amorphous SiO2 surface with an OH density of 4.1 nm⁻², reaction O-[C6H12BO2]* + MoO2Cl2 → O-MoOCl2(O[C6H12BO2])* at a full inhibitor layer of pinacolborane (bound by HBpin + H* → BC6H12O2* + H2; 2.8 per nm²), A = 1.45 nm², P = 10 Pa by transition-state theory on ωB97M-V//r2SCAN+rVV10 (remark: not checked against measurements; an unconfirmed saddle; one patch of a glass that a learned potential made; the product can fall back, so it assumes a further step that takes 1 s; the reference layer relaxed to a lower form; the slab has a lower form; with estimated vibrations) => log10 of the net rate per site in s⁻¹, ignoring competing reactions (250 °C) -13.2, log10 of the net rate per site in s⁻¹, ignoring competing reactions (400 °C) -13.3, log10 of the net rate per site in s⁻¹, ignoring competing reactions (550 °C) -13.3
amorphous Si3N4 surface with 4.3 F atoms and 4.3 NH groups per nm², reaction N-H* + Hf(NMe2)4 → N-Hf(NMe2)3* + HNMe2 (Hf(NMe2)4 = tetrakis(dimethylamido)hafnium), A = 1.16 nm², P = 10 Pa by transition-state theory on rev-vdW-DF2//r2SCAN+rVV10 (remark: this method missed its lab check on sticking probabilities; crowded by its periodic images; its edge-sharing tetrahedra may be unusually reactive; one patch of a glass that a learned potential made; the slab has a lower form; with estimated vibrations) => log10 of the net rate per site in s⁻¹, ignoring competing reactions (150 °C) 1.0, log10 of the net rate per site in s⁻¹, ignoring competing reactions (250 °C) -0.3, log10 of the net rate per site in s⁻¹, ignoring competing reactions (350 °C) -1.2, log10 of the net rate per site in s⁻¹, ignoring competing reactions (450 °C) -1.9